Computed values

Experimentally, SmTe (NaCl type, Fm-3m) has a density of 6.4391 g/cm³ (powder, 300 K, X-ray diffraction). At the DFT-HSE06 level, CsCl-type SmTe shows a theoretical density of 8.22 g/cc.
According to DFT-r2SCAN, Ce2Ni3ZnSi4 (P-4m2) has a theoretical density of 6.63 g/cc, a decomposition energy ΔE_d (compound minus competing phases) of 22 meV atom⁻¹, a cohesive energy E_c of 4.94 eV/atom and a density of states at the Fermi energy of 0.70 per eV per atom.
At the optB86b-vdW level, PbTe2 (R-3m, No. 166) shows a theoretical density of 7.77 g/cc, a decomposition energy ΔE_d (compound minus competing phases) of 241 meV atom⁻¹ and a density of states at the Fermi energy of 1.02 per eV per atom.
According to DFT-r2SCAN, Hf2MoTl (P4/mmm) has a theoretical density of 13.56 g/cc, a decomposition energy ΔE_d (compound minus competing phases) of -49 meV atom⁻¹, a cohesive energy E_c of 5.27 eV/atom and a density of states at the Fermi energy of 0.52 per eV per atom.
According to DFT-r2SCAN, SnHf3O8 (P2, No. 3) has a theoretical density of 8.90 g/cc, a decomposition energy ΔE_d (compound minus competing phases) of 34 meV atom⁻¹ and a cohesive energy E_c of 7.04 eV/atom.
At the r2SCAN+rVV10 level, PTeSe3 (P21/m) shows a theoretical density of 5.01 g/cc, a decomposition energy ΔE_d (compound minus competing phases) of 147 meV atom⁻¹, a cohesive energy E_c of 2.75 eV/atom and a density of states at the Fermi energy of 0.35 per eV per atom.
According to DFT-r2SCAN, FeSi4P4 (P1) has a theoretical density of 3.39 g/cc, a decomposition energy ΔE_d (compound minus competing phases) of -22 meV atom⁻¹ and a cohesive energy E_c of 4.37 eV/atom.
According to DFT-r2SCAN, Y3SbO7 (Cmcm) has a theoretical density of 5.72 g/cc, a decomposition energy ΔE_d (compound minus competing phases) of -53 meV atom⁻¹ and a cohesive energy E_c of 6.41 eV/atom.
At the DFT-r2SCAN level, Al3Ba3N5 (P-1, No. 2) shows a theoretical density of 5.24 g/cc, a decomposition energy ΔE_d (compound minus competing phases) of 42 meV atom⁻¹ and a cohesive energy E_c of 4.89 eV/atom.
At the DFT-r2SCAN level, Ga3Ge (Fm-3m, No. 225) shows a theoretical density of 6.38 g/cc, a decomposition energy ΔE_d (compound minus competing phases) of 270 meV atom⁻¹, a cohesive energy E_c of 2.83 eV/atom and a density of states at the Fermi energy of 0.43 per eV per atom.
According to DFT-r2SCAN, InGe3C3N (Pm, No. 6) has a theoretical density of 6.23 g/cc, a decomposition energy ΔE_d (compound minus competing phases) of 348 meV atom⁻¹ and a cohesive energy E_c of 4.89 eV/atom.
At the DFT-r2SCAN level, NaMo6Se8 (R-3) shows a theoretical density of 6.36 g/cc, a decomposition energy ΔE_d (compound minus competing phases) of 20 meV atom⁻¹, a cohesive energy E_c of 4.38 eV/atom and a density of states at the Fermi energy of 0.58 per eV per atom.